Crystal; Symmetry; Functional; Magnitude of CQ(O) [MHz]; Highest pure quadrupole resonance frequency of oxygen [MHz]
BaPt2O6; P-31m; r2SCAN; 6.45; 1.81